HSE06 predicts that Ga on the Al site neighboring C on the Al site in α-alumina (in its lowest form at each charge) (remark: the supercell may bias an open shell's anisotropy; not checked against measurements) has a lowest eigenvalue of the elastic dipole tensor in charge state +2, with the Fermi level at the VBM (positive for lattice expansion) of 0.2 eV, a middle eigenvalue of the elastic dipole tensor, charge state +2, E_F at the valence band maximum (positive for lattice expansion) of 2.4 eV and a largest principal elastic dipole component, q = +2, Fermi level referenced to and set at the VBM (positive sign for lattice dilation) of 27.2 eV.
HSE06 predicts that S on the O site neighboring Mg on the Hf site in monoclinic hafnium oxide (in its lowest form at each charge) (remark: not checked against measurements) has a minimum principal component of the elastic dipole tensor for q = 0 (positive = expansive) of 1.5 eV, an intermediate eigenvalue of the elastic dipole tensor in charge state 0 (positive for lattice expansion) of 6.6 eV and a maximum eigenvalue of the elastic dipole tensor P_ij for q = 0 (positive = expansive) of 18.7 eV.
r2SCAN gives Nb on the Si site in 4H-silicon carbide (in its lowest form at each charge) (remark: not checked against measurements) a lowest eigenvalue of the elastic dipole tensor in charge state +1, with the Fermi level at the VBM (positive for lattice expansion) of 3.8 eV, a middle eigenvalue of the elastic dipole tensor, charge state +1, E_F at the valence band maximum (positive for lattice expansion) of 13.6 eV and a largest principal elastic dipole component, q = +1, Fermi level referenced to and set at the VBM (positive sign for lattice dilation) of 13.6 eV.